Simulation summary

compound; case; theory; remark; shortest bond length Ti-Si [Å]; longest bond length Ti-Si [Å]; bond length Ti-Cl (to the adsorbate) [Å]; bond length Ti-Ta (to the adsorbate) [Å]
bare C54-TiSi2(001); "surface Ti atom (bonded to 8 Si, and to Cl and Ta of the adsorbate; level with the adsorbate-free surface's top heavy atom; one of 2 alike) beside reacted TaCl5 (split into Cl4Ta (on Si and Ti) and Cl (on Ti)), coverage 0.64 per nm²"; r2SCAN+rVV10; "the thin slab distorts; the surface is metastable, as it has a lower form; other products may be lower"; 2.57; 2.87; 2.43; 3.08